Simulation summary

hybrid DFT (HSE06) predicts that SrCaLa2Pt [P4/mmm] has a DOS near EF (about ±0.2 eV) of 0.847 states/eV per atom.
HISS predicts that NiGe [P4/nmm] (-1.5% biaxial strain in the (110) plane) has a DOS near EF (about ±0.2 eV) of 0.210 states/eV per atom, a mean carrier speed at the Fermi energy of 8.676 10⁵ m/s, an elastic strain energy of 7.341 meV/atom and an average in-plane stress (tensile positive) of -6.590 GPa.
DFT (PBEsol) predicts that Pd3CuSn2 [P4/mmm] has a DOS near EF (about ±0.2 eV) of 0.452 states/eV per atom, an arithmetic mean of the Voigt and Reuss shear moduli of 17.22 GPa, a Young's modulus E in the Hill approximation of 49.67 GPa, an elastic stiffness coefficient c11 of 146.6 GPa, an elastic stiffness coefficient c12 of 141.6 GPa and an elastic stiffness coefficient c13 of 131.8 GPa.
GAM gives La2YO3 [P-3m1] a DOS near EF (about ±0.2 eV) of 0.593 states/eV per atom, an arithmetic mean of the Voigt and Reuss shear moduli of 65.68 GPa, a Young's modulus E in the Hill approximation of 163.6 GPa, an elastic stiffness coefficient c11 of 196.4 GPa, an elastic stiffness coefficient c12 of 52.58 GPa and an elastic stiffness coefficient c13 of 77.37 GPa.
DFT (r2SCAN) gives La2PtCu [Amm2] (under biaxial strain of -2.4% in the (100) plane) a DOS near EF (about ±0.2 eV) of 0.858 states/eV per atom, a mean carrier speed at the Fermi energy of 4.092 10⁵ m/s, an elastic strain energy of 6.487 meV/atom and an average in-plane stress (tensile positive) of -1.787 GPa.
DFT (r2SCAN) gives PdCuGa2 [P4/mmm] a DOS near EF (about ±0.2 eV) of 0.206 states/eV per atom and a mean carrier speed at the Fermi energy of 11.75 10⁵ m/s.
optB86b-vdW predicts that Au4AgIn [C2/m] (ε = +1.6% along [001], all other strain components zero) has a DOS near EF (about ±0.2 eV) of 0.324 states/eV per atom.
DFT (PBEsol) predicts that SrCu2Ge2 [I4/mmm] has a DOS near EF (about ±0.2 eV) of 0.315 states/eV per atom, an orientationally averaged unscreened plasma frequency of 5.871 eV, an unscreened plasma energy in the basal plane of 5.315 eV, a ħω_p,c of 6.850 eV, a direction-averaged ρλ of 12.60 10⁻¹⁶ Ω m² and a (ρλ)_ab of 14.56 10⁻¹⁶ Ω m².
WC predicts that Ru2GeO [R3m] has a DOS near EF (about ±0.2 eV) of 0.776 states/eV per atom and a mean carrier speed at the Fermi energy of 2.767 10⁵ m/s.
LAK predicts that LaAuAl [C2/m] has a DOS near EF (about ±0.2 eV) of 0.536 states/eV per atom.
LDA (VWN) predicts that Zr3S4Te2 [P-3m1] has a DOS near EF (about ±0.2 eV) of 0.282 states/eV per atom.
hybrid DFT (HSE06) predicts that Mg2Rh [C2/c] has a DOS near EF (about ±0.2 eV) of 0.346 states/eV per atom, an arithmetic mean of the Voigt and Reuss shear moduli of 27.66 GPa, a Young's modulus E in the Hill approximation of 75.18 GPa, a Poisson's ratio from the Hill-averaged bulk and shear moduli of 0.359, a longitudinal sound velocity vl (polycrystalline) of 4.947 km s⁻¹ and an isotropic aggregate VS of 2.321 km s⁻¹.